Computed values

| Formula | Space group | Case | Method | Result |
|---|---|---|---|---|
| ordered Si0.5Ge0.5 | P63/mmc, no. 194 | - | r2SCAN | density of states within about 0.2 eV of the Fermi level 0.340 states/eV per atom; mean Fermi velocity 11.59 10⁵ m/s |
| Sc2VN3 | P-3m1, no. 164 | +3.6% uniaxial deformation along [11-20] | PBE | density of states within about 0.2 eV of the Fermi level 0.293 states/eV per atom |
| Li2PtPdZn4 | R-3m, no. 166 | -3% uniaxial deformation along [11-20] | LDA | density of states within about 0.2 eV of the Fermi level 0.298 states/eV per atom; energy relative to the unstrained cell 1.338 meV/atom; uniaxial stress, positive in tension -0.527 GPa |
| MoVTe4 | P-6m2, no. 187 | - | LDA | density of states within about 0.2 eV of the Fermi level 0.461 states/eV per atom; spin polarisation near the Fermi level -11.90 %; largest spin moment on one atom 0.579 μB |
| HfWN2 | P-6m2, no. 187 | fixed TiWN2 cell | r2SCAN | density of states within about 0.2 eV of the Fermi level 0.172 states/eV per atom; mean Fermi velocity 3.149 10⁵ m/s |
| Ti3IrSi4 | Pm, no. 6 | - | LAK | density of states within about 0.2 eV of the Fermi level 0.467 states/eV per atom |
| Si5C | I-4m2, no. 119 | - | LDA | density of states within about 0.2 eV of the Fermi level 0.053 states/eV per atom |
| AlCu | R-3m, no. 166 | -1.2% uniaxial deformation along [0001] | rVV10 | density of states within about 0.2 eV of the Fermi level 0.316 states/eV per atom; mean Fermi velocity 9.866 10⁵ m/s; energy relative to the unstrained cell 1.261 meV/atom |